Computed values

With r2SCAN, we obtain for a Si dangling bond with three C neighbors and an added O atom near the polar 4H-SiC/SiO2 interface (0.8 Å into the 4H-SiC from interface 1, the Si face, (0001), of 4H-SiC against SiO2) (remark: one site in one model; one charge is only metastable; a lower structure may be missing; the passivant also bonds to other atoms; the same calculation in HSE06 missed its lab check) a transition level above valence band of 4H-SiC (0/-1) of -0.02 eV.